[r2SCAN] monoclinic InCu (C2/m): mean Cu Bader volume = 14.3 Å³, mean In Bader volume = 20.2 Å³
[r2SCAN] orthorhombic In₂ZnAu₈ (Immm): EFG V_zz (Zn) = -3.11 ×10²¹ V/m², zinc electric field gradient (EFG) asymmetry parameter = 0.64, unsigned quadrupole coupling constant (QCC) of Zn = 9.17 MHz, highest-frequency Zn NQR line = 2.58 MHz, EFG V_zz (In) = 6.20 ×10²¹ V/m², indium electric field gradient (EFG) asymmetry parameter = 0.31
[r2SCAN shifted to the HSE06 gap] trigonal HgCuKF₆ (P312): ordinary-ray index of refraction at a wavelength of 589 nm = 1.64, c-axis refractive index at 589 nm = 1.55
[r2SCAN+U] trigonal CrSmTeO₆ (P3̄1c): Sm 5d PDOS per atom integrated over occupied states = 1.1, DOS-weighted average of E − E_VBM over occupied Sm 5d states = -3.78 eV, Cr 3d PDOS per atom integrated over occupied states = 4.1, DOS-weighted average of E − E_VBM over occupied Cr 3d states = -1.92 eV, Te 5s PDOS per atom integrated over occupied states = 0.7, DOS-weighted average of E − E_VBM over occupied Te 5s states = -9.88 eV